First-principles data

r²SCAN+rVV10 predicts that the reaction SiHCl3(g) → SiHCl2* + Cl* (dissociative adsorption) at two bonded surface atoms (bare Ge and bare Ge) on otherwise H-covered Ge(110) (1.36 nm² cell) (remark: not checked against measurements) has a pre-reaction adsorption energy, negative when bound of -0.36 eV and an E(product) − E(separated reactants) of -1.59 eV.
HSE06-D3(BJ)//r²SCAN+rVV10 predicts that the etch step (*O)2SiF2 + CHF3(g) → (*O)SiF3 + *OCHF2 (CHF3 breaking the Si-O back bond; once the site has reacted with 1 HF) on low-cristobalite SiO₂(101) surface with 4.9 F per 100 Å² (1.63 nm² surface cell) (remark: not checked against measurements) has an initial-state adsorption energy E_ad (negative for binding) of -0.18 eV, an energy change on forming the product from the separated reactants of 0.25 eV and a reaction energy from separated reactants to product at the most favorable site found of 0.00 eV.
RPBE//r²SCAN+rVV10 predicts that the reaction O-Hf(NMe2)3* + H2O → O-Hf(NMe2)2(OH)* + HNMe2 (co-reactant's ligand exchange; following O-H* + Hf(NMe2)4 → O-Hf(NMe2)3* + HNMe2; the grafted Hf is bonded to one O and one OH of the surface) on amorphous HfO2 with 6.7 OH per nm² (1.19 nm² cell) (remark: not checked against measurements; one patch of a glass that a learned potential made) has a pre-reaction adsorption energy, negative when bound of -0.21 eV, an energy of the separated products relative to the separated reactants of -1.14 eV, an energy of the adsorbed products relative to the separated reactants, before desorption of -0.88 eV and an E_des of the gaseous product of -0.26 eV.
rev-vdW-DF2//r²SCAN+rVV10 gives the reaction H2Se(g) → SeH* + H* (dissociative adsorption) at two bonded surface atoms (bare Si and bare Si) on H-covered Si(110) surface, apart from the reacting sites (1.25 nm² surface cell) (remark: not checked against measurements) a pre-reaction adsorption energy, negative when bound of -0.78 eV and an E(product) − E(separated reactants) of -2.63 eV.
RPBE//r²SCAN+rVV10 predicts that the reaction SiH2Cl2(g) → SiHCl2* + H* (dissociative adsorption) at the two atoms of one dimer (bare Si and bare Si) on bare Si(001)-2×1 surface with one As atom occupying the closest equivalent top-layer position that has no bond to the site (2.36 nm² surface cell) (remark: not checked against measurements) has a pre-reaction adsorption energy, negative when bound of 0.13 eV and an E(product) − E(separated reactants) of -1.68 eV.
HSE06-D3(BJ)//r²SCAN+rVV10 predicts that the etch step (*N)2(*NH)Si(OH) + HCl(g) → (*N)2SiCl(OH)···*NH2 (HCl adding across the Si-N back bond (to *NH)) on β-Si₃N₄(0001) with a mixed termination of 6.0 OH nm⁻² and 6.0 NH nm⁻² (1.50 nm² surface cell) (remark: not checked against measurements; the surface is metastable, as it has a lower form) has an initial-state adsorption energy E_ad (negative for binding) of -0.36 eV and a reaction energy from separated reactants to product at the most favorable site found of 1.16 eV.
ωB97M-V//r²SCAN+rVV10 gives the ligand transfer F* + HCl → Cl* + HF, which hands Cl to a top Al atom (originally bonded to 4 F and 2 O) on amorphous AlOF (1.39 nm² cell) (remark: not checked against measurements; one site of one small amorphous model; the starting site has a lower form) a binding energy of the reactant on the surface before reaction (negative if bound) of -0.59 eV, a ΔE (separated reactants → separated products) of 0.28 eV, a ΔE from separated reactants to adsorbed products, prior to desorption of -0.21 eV and a desorption energy (E_des) of the gas-phase product of 0.49 eV.
HSE06-D3(BJ)//r²SCAN+rVV10 predicts that the reaction O-Ti(OiPr)3* + H2O → O-Ti(OH)(OiPr)2* + iPrOH (co-reactant's ligand exchange; following O-H* + Ti(OiPr)4 → O-Ti(OiPr)3* + iPrOH; the grafted Ti is bonded to one O and one OH of the surface) on OH-covered a-InGaZnO₄ with 6.9 OH nm⁻² (1.16 nm² surface cell) (remark: not checked against measurements; one patch of a glass that a learned potential made) has a pre-reaction adsorption energy, negative when bound of -0.96 eV, an energy of the separated products relative to the separated reactants of 0.10 eV, an E_rxn at the most stable site found (separated products vs. separated reactants) of 0.06 eV, an energy of the adsorbed products relative to the separated reactants, before desorption of -0.50 eV and an E_des of the gaseous product of 0.60 eV.
HSE06-D3(BJ)//r²SCAN+rVV10 predicts that the reaction Si2H6(g) + Cl* → SiH3* + SiH3Cl(g) (exchange with a surface group; the two bonds swap partners) at a surface Ge atom next to Ge on chlorine-passivated silicon (001) surface with 2×1 periodicity (2.36 nm² surface cell) (remark: not checked against measurements) has a pre-reaction adsorption energy, negative when bound of -0.29 eV, an energy of the separated products relative to the separated reactants of -0.75 eV and an energy of the adsorbed products relative to the separated reactants, before desorption of -0.68 eV.
RPBE//r²SCAN+rVV10 gives the reaction C3H8(g) → CH(CH3)2* + H* (dissociative adsorption) at two neighbouring top atoms (bare C and bare C) on 4H-SiC(000-1) with all other sites capped by H (0.98 nm² surface cell) (remark: not checked against measurements) a pre-reaction adsorption energy, negative when bound of 0.18 eV and an E(product) − E(separated reactants) of -1.95 eV.
r²SCAN+rVV10 gives the reaction BH3(g) → BH2* + H* (dissociative adsorption; BH2 goes to the Sb atom and H to the Si atom) at the two atoms of one dimer (bare Si and bare Sb) on clean Si(001)-(2×1) (2.36 nm² surface cell) (remark: not checked against measurements; the adsorbed state is at another site) a pre-reaction adsorption energy, negative when bound of -2.23 eV.